Computed values

We ran HSE06 ΔSCF on r2SCAN+rVV10 geometries on a surface Al atom (bonded to 4 O, and to F of the adsorbate; 1.1 Å below the adsorbate-free surface's top heavy atom) beside reacted WF6 (split into F5W (on Al and O) and F (on Al)) on clean amorphous Al₂O₃ (adsorption density 0.90 nm⁻²) (remark: its lab check passed, but had no case like this; one small patch, and a learned potential made the glass; its calibration, in a metal, may not carry over; other products may be lower) and found that its core-level Al 2p3/2 binding energy (from the vacuum level of the adsorbate-free surface, calibrated to one measured line) is 80.47 eV.